Calculated properties

r2SCAN gives a Si dangling bond (backed by three C) with P in place of the Si near the interface of nitrided SiO2 on the polar faces of 4H-SiC (0.7 Å into the 4H-SiC from interface 1, the Si face, (0001), of 4H-SiC against nitrided SiO2) (remark: one site in one model; one charge is only metastable; the same calculation in HSE06 missed its lab check) a defect level (+2/+1) above E_V of 4H-SiC of -0.44 eV.